DFT results

formula; system; method; remark; result
hydrogenated amorphous silicon carbide (SiC:H) with 42% H (modelled as Si40C44H60); reaction Si-Si + H2O → Si-OH + H-Si of one molecule with one Si-Si bond, at one 2.49 Å bond picked for a low product, with the attacked Si bonded to 1 H, 2 C and 1 Si, and the leaving Si to 3 C and 1 Si at angles of 98°, 107° and 135° to the bond; r2SCAN on r2SCAN+rVV10 geometries; "the same calculation in r2SCAN+rVV10 missed its lab check on reaction energies; the glass is a bond-switching model"; ΔEr with respect to the isolated gas molecule and the empty glass host (exothermic if < 0) -1.40 eV
Ru (0001), bare; "reaction tBuCOOH → O2CtBu* + H* (by O-H scission; tBuCOOH = pivalic acid), supercell area of 1.01 nm²"; RPBE//r2SCAN+rVV10; not checked against measurements; ΔE_rxn (separated reactants → adsorbed products, surface annealed) -0.95 eV
W (110), bare; "reaction MoO2Cl2 → MoOCl2* + O* at a full inhibitor layer of pyridine (bound by pyridine → C5H4N* + ½ H2; 4.7 per nm²), supercell area of 1.48 nm²"; optB88-vdW//r2SCAN+rVV10; "not checked against measurements; the inhibitors move aside, over an unknown barrier"; adsorbed-product state energy with respect to the isolated reactants -1.10 eV
step in which adsorbed Al(C₂H₅)₃ and adsorbed RuF₅ react to give adsorbed Al(C₂H₅)₃F and adsorbed RuF₄ on Al-terminated RuAl(100); -; rev-vdW-DF2; this method puts whole depositions too far uphill; reaction energy relative to isolated adsorbed species, without coadsorbate interactions -1.88 eV
amorphous MoO₃ surface bearing 4.1 OH groups per square nanometer, a model of the native oxide on Mo metal; "reaction MoCl5 → MoCl4* + Cl* at a full inhibitor layer of aniline (bound by aniline + OH* → C6H6N* + H2O; 2.7 per nm²), less one molecule per cell,, supercell area of 1.46 nm²"; r2SCAN+rVV10; "not checked against measurements; one patch of a glass that a learned potential made"; adsorbed-product state energy with respect to the isolated reactants -1.73 eV
surface reaction SiH₃I* → SiH₃* + I* on the Si-terminated PtSi(011) surface (axes b < a < c); -; RPBE//rev-vdW-DF2; not checked against measurements; reaction energy relative to isolated adsorbed species, without coadsorbate interactions -1.45 eV
bare β-Si3N4(0001); etch step SF4(g) → 3 F (each on 1 Si) + SF (on 1 N), with the surface's Si-N parted (SF4 breaking its S-F bond), 1.50 nm² cell; HSE06-D3(BJ)//r2SCAN+rVV10; "not checked against measurements; the surface is metastable, as it has a lower form"; E(product) − E(separated reactants) -8.25 eV
the reaction Hacac* → acac* + H* on Al/Sc-terminated Al3Sc(111); Hacac: acetylacetone (enol), acac: acetylacetonate; RPBE//rev-vdW-DF2; not checked against measurements; reaction energy relative to isolated adsorbed species, without coadsorbate interactions -1.24 eV
Si(100)-(2×1):Br with one Br on each dimer atom; etch step (*Si)2(*SiBr)SiBr + H(g) → Si-H-Si, with the radical bridging the two atoms whose bond has parted (H• breaking the Si-Si dimer bond), cell area 1.18 nm²; r2SCAN+rVV10; "not checked against measurements; its electronic state is in doubt"; E(product) − E(separated reactants) -0.89 eV
splitting of surface-bound C₂H₂ into 2 surface-bound CH fragments on silicon-terminated CoSi₂(111); -; RPBE//rev-vdW-DF2; not checked against measurements; reaction energy relative to isolated adsorbed species, without coadsorbate interactions 1.93 eV
amorphous HfO2; reaction Hf-O + HCl → Hf-Cl + H-O of one molecule with one Hf-O bond, at one 1.92 Å bond picked for a low transition state and for a low product, with the attacked Hf bonded to 7 O, and the leaving O to 2 Hf at an angle of 113° to the bond; r2SCAN on r2SCAN+rVV10 geometries; "the same calculation in r2SCAN+rVV10 missed its lab check on reaction energies; a learned potential made the glass; other bonds change too; the search is unsure in glasses with a metal; the molecule falls apart with no barrier; the attacked bond doesn't fully break"; ΔEr with respect to the isolated gas molecule and the empty glass host (exothermic if < 0) -0.25 eV
TiI₂_ads → TiI_ads + I_ads on silicon-terminated TiSi₂(111) with the C54 structure; -; optB88-vdW//rev-vdW-DF2; this method puts whole depositions too far uphill; reaction energy relative to isolated adsorbed species, without coadsorbate interactions 0.14 eV
Mo (110), bare; "reaction MoCl5 → MoCl4* + Cl* at a full inhibitor layer of bis(dimethylamino)dimethylsilane (bound by SiMe2(NMe2)2 → SiC6H17N2* + ½ H2; 2.0 per nm²), less one molecule per cell,, supercell area of 1.54 nm²"; r2SCAN+rVV10; "not checked against measurements; other bonds change too"; adsorbed-product state energy with respect to the isolated reactants -7.25 eV
BPSG oxide with atomic ratios B/Si = 3/14 and P/Si = 2/14 (simulation cell Si₂₈B₆P₄O₇₅); reaction B-O + HCl → B-Cl + H-O of one molecule with one B-O bond, attack on B with 3 O ligands, at one bond of length 1.37 Å selected for a low TS, leaving O attached to 1 B and 1 Si at 118° relative to the bond; rev-vdW-DF2 on r2SCAN+rVV10 geometries; "the same calculation in r2SCAN+rVV10 missed its lab check on reaction energies; the glass is a bond-switching model; the attacked bond doesn't fully break"; ΔEr with respect to the isolated gas molecule and the empty glass host (exothermic if < 0) 0.45 eV
bare InN(112̄0); reaction Mg (adatom) + In (top layer) → Mg (top layer) + In (adatom) (an adatom's exchange into the top layer), surface supercell of 1.40 nm²; RPBE//r2SCAN+rVV10; not checked against measurements; reaction energy ΔE -1.28 eV
H atom transfer from adsorbed CHCHCHCHCC to the Si-terminated (112) surface of tetragonal WSi₂, leaving CCHCHCHCC*; -; rev-vdW-DF2; "not checked against measurements; the surface itself rearranges"; reaction energy relative to isolated adsorbed species, without coadsorbate interactions -0.10 eV